{"compound": "HCOOH* dissociation to HCOO* and H* on the Rh(111) surface at a Cp precoverage of 1.9 nm⁻²", "system": "1.57 nm² surface supercell", "method": "RPBE//rev-vdW-DF2", "remark": "not checked against measurements; an adsorbed state may be short-lived", "reaction energy (each species adsorbed separately) [eV]": -0.57}